Q: What does r²SCAN+D3(BJ)+SOC give for NbTa7N8 [P-6m2]?
A: The formation energy is -1.31 eV per atom.

Q: What does GW (G₀W₀@r²SCAN) give for Sb substituting for Te in Rb2NaLiTe2 [P-4m2] (1 in 8) (remark: doubtful)?
A: The calculated widest gap near the Fermi level is 1.414 eV.

Q: What does r²SCAN+SOC give for TaTi5C5 [P-1]?
A: The density of states within about 0.4 eV of the Fermi level is 0.347 states/eV per atom.

Q: What does r2SCAN meta-GGA give for Ta4Hf2Si3Ge [Amm2]?
A: The bulk modulus is 196 GPa.

Task: estimate the GGA-PBEsol result for a neutral missing Zn atom (v_Zn) (site 1 of 2) in Zn2SnMgO4 [Cm] (32-atom supercell, elemental reference states).
Answer: formation energy 1.35 eV

Task: estimate the HSE06 hybrid DFT result for the (100) surface of Cd3Zn2S5 [Imm2] (5.9 Å film).
Answer: mean distance to the nearest neighbour 2.367 Å, distance between the film's outermost nuclei 4.339 Å and shortest distance between two atoms 2.262 Å

Q: What does HLE16 give for AlYN2 [P4/mmm]?
A: The mean electron effective mass is 0.12 electron masses.

Q: What does SG4 give for a Re substitutional on Si (Re_Si) in HfCo2Si2 [I4/mmm] (substituted fraction x = 1/10)?
A: The substitution energy is 3.67 eV.